DFT results

According to HSE, K₂CaZr(C₂O₄)₄·8H₂O (I4̄, no. 82) has a theoretical band gap of 4.91 eV.
According to r2SCAN+rVV10, BaEuMgSb₂ (Cmc2₁, no. 36) has an electrons per atom (filled shells, Ba 5p) of 6.0, a band centre from the Fermi level (filled shells, Ba 5p) of -14.39 eV, an electrons per atom (filled shells, Eu 5d) of 1.7, an electrons per atom (filled shells, Eu 4f) of 6.9, a band centre from the Fermi level (filled shells, Eu 4f) of -0.25 eV and an electrons per atom (filled shells, Sb 5s) of 1.6.
According to r²SCAN, Y₅RhGa₂ (Pbam, no. 55) has a mean Bader basin volume (Y) of 18.5 Å³, a mean Bader basin volume (Rh) of 37.4 Å³ and a mean Bader basin volume (Ga) of 36.1 Å³.
According to r²SCAN, Na₃Ag₄F₈ (C2/m, no. 12) has a mean Bader basin volume (Na) of 8.2 Å³, a mean Bader basin volume (Ag) of 17.5 Å³ and a mean Bader basin volume (F) of 14.8 Å³.